Calculated properties

According to r²SCAN+rVV10, the reaction O-H* + SiH4 → O-SiH3* + H2 (first ligand exchange) on hydroxylated α-cristobalite SiO₂(101) with 4.9 single silanols per nm² (surface supercell of 1.63 nm²) (remark: this method missed its lab check on barriers) has a forward reaction barrier from the adsorbed state of 1.58 eV, a transition-state energy relative to the separated reactants of 1.36 eV, a reverse reaction barrier relative to the adsorbed product state of 2.30 eV and an overall energy barrier including desorption (largest rise from any state to a later one) of 1.58 eV. According to HSE06-D3(BJ)//r²SCAN+rVV10 with a ωB97M-V cluster correction, the etch step (*Si)3Si• + SF6(g) → (*Si)3SiF + SF5(g) (the dangling bond taking F from SF6) on Si(111) with one F on each top Si atom (cell area 1.15 nm²) (remark: r2SCAN+rVV10 missed its lab check on barriers; semilocal DFT tends to lower or remove radicals' barriers) has an intrinsic barrier from the adsorbed state of 0.75 eV, a transition-state energy relative to the separated reactants of 0.58 eV, an activation energy of the reverse reaction, measured from the adsorbed products of 2.03 eV and an overall barrier including desorption (largest rise from any state to a later one) of 0.75 eV. According to optB88-vdW//r²SCAN+rVV10, the reaction BuSH → C4H9S* + H* (by C-H scission; BuSH = butanethiol) on Pt(111) (clean surface) (supercell area of 1.07 nm²) (remark: r2SCAN+rVV10 missed its lab check on barriers; its electronic state is in doubt) has a transition-state energy relative to the adsorbed state of 1.04 eV and a transition-state energy relative to the separated reactants of -0.69 eV. At the r²SCAN+rVV10 level, the reaction [C2H3O2]* + MoOF4 → F* + [C2H3O2]MoOF3* at a full inhibitor layer of acetic acid (bound by AcOH → C2H3O2* + ½ H2; 7.4 per nm²) on bare W(110) (1.48 nm² cell) (remark: not checked against measurements; a higher saddle may lie on the way; from a constrained structure, not a true saddle; the adsorbed precursor is ionized, so this holds only at about one per cell) shows a transition-state energy relative to the adsorbed state of 2.59 eV. At the r²SCAN+rVV10 level, the etch step *AsH + HCl(g) → Cl (on 2 Ga) + *AsH-H (HCl splitting its H-Cl bond) on GaAs(100)-(2×2), ending in As dimers with one H each (1.28 nm² cell) (remark: not checked against measurements) shows an intrinsic barrier from the adsorbed state of 0.89 eV, a transition-state energy relative to the separated reactants of 0.56 eV, a barrier height for the reverse reaction of 1.24 eV and a highest overall barrier between any state and a later state on the energy profile of 0.89 eV. At the ωB97M-V//r²SCAN+rVV10 level, the reaction SiMe3(NMe2) → SiMe3* + NMe2* (SiMe3(NMe2) = (dimethylamino)trimethylsilane) on non-crystalline TiO₂ with 4.1 surface OH groups per square nanometer (supercell area of 1.46 nm²) (remark: r2SCAN+rVV10 missed its lab check on barriers; one patch of a glass that a learned potential made) shows a transition-state energy relative to the adsorbed state of 1.00 eV and a transition-state energy relative to the separated reactants of -0.28 eV. At the HSE06-D3(BJ)//r²SCAN+rVV10 level, the reaction [C5H7O2]* + Mo(C6H6)2 → [C5H7O2]Mo(C6H6)* + C6H6 at a full inhibitor layer of acetylacetone (enol) (bound by Hacac + OH* → C5H7O2* + H2O; 3.6 per nm²) on non-crystalline Al₂O₃ with 7.2 surface OH groups per square nanometer (supercell area of 1.11 nm²) (remark: not checked against measurements; from a constrained structure, not a true saddle; one patch of a glass that a learned potential made; the slab has a lower form; the top may be a constrained point on the way into the layer; the true top may be higher) shows a transition-state energy relative to the adsorbed state of 2.21 eV. At the rev-vdW-DF2//r²SCAN+rVV10 level, the reaction butanal → C4H7O* + H* (as an enolate) on amorphous MoO₃ with 4.1 × 10¹⁴ OH/cm² (model of Mo native oxide) (supercell area of 1.46 nm²) (remark: r2SCAN+rVV10 missed its lab check on barriers; one patch of a glass that a learned potential made) shows a transition-state energy relative to the adsorbed state of 1.33 eV and a transition-state energy relative to the separated reactants of 0.35 eV. At the RPBE//r²SCAN+rVV10 level, the reaction SiH2Cl2(g) → SiHCl2* + H* (dissociative adsorption) at the two atoms of one dimer (bare Ge and bare Ge) on clean Si(001)-2x1 surface whose first and second atomic layers are Ge (surface supercell of 2.36 nm²) (remark: r2SCAN+rVV10 missed its lab check on barriers) shows a forward reaction barrier from the adsorbed state of 0.69 eV, a transition-state energy relative to the separated reactants of 0.87 eV, a reverse activation barrier Ea(rev) of 1.64 eV and an energetic span δE, max(Ej − Ei) with state j after state i of 0.87 eV. According to ωB97M-V//r²SCAN+rVV10, the ligand transfer F* + SiCl2(CH3)2 → Cl* + SiFCl(CH3)2, which hands Cl to a top Hf atom (originally bonded to 5 F and 1 O) on amorphous HfO2 with 6.7 F per nm² (1.19 nm² cell) (remark: r2SCAN+rVV10 missed its lab check on barriers; a higher saddle may lie on the way; one patch of a glass that a learned potential made; the barrier may be largely the molecule's release from another site; the surface is metastable, as it has a lower form) has an intrinsic barrier from the adsorbed state of 1.15 eV, a transition-state energy relative to the separated reactants of 0.09 eV, an activation energy of the reverse reaction, measured from the adsorbed products of 0.99 eV and an overall barrier including desorption (largest rise from any state to a later one) of 1.15 eV. According to ωB97M-V//r²SCAN+rVV10, the reaction N-H* + PCl3 → N-PCl2* + HCl on amorphous Si₃N₄, surface groups: 4.3 NH₂/nm² + 4.3 NH/nm² (supercell area of 1.16 nm²) (remark: r2SCAN+rVV10 missed its lab check on barriers; its edge-sharing tetrahedra may be unusually reactive; one patch of a glass that a learned potential made; the adsorbed molecule has a nearly broken bond; the slab has a lower form) has a transition-state energy relative to the adsorbed state of 0.56 eV. At the r²SCAN+rVV10 level, the reaction O-H* + AlCl3 → O-AlCl2* + HCl (first ligand exchange) on germanium (100)-(2×1) surface passivated with one OH and one H per dimer, OH groups in a line on one side of the dimer row (surface supercell of 1.28 nm²) (remark: this method missed its lab check on barriers) shows a forward reaction barrier from the adsorbed state of 0.89 eV, a transition-state energy relative to the separated reactants of -1.48 eV, a reverse barrier relative to an intermediate state of 0.21 eV and an overall energy barrier including desorption (largest rise from any state to a later one) of 1.12 eV.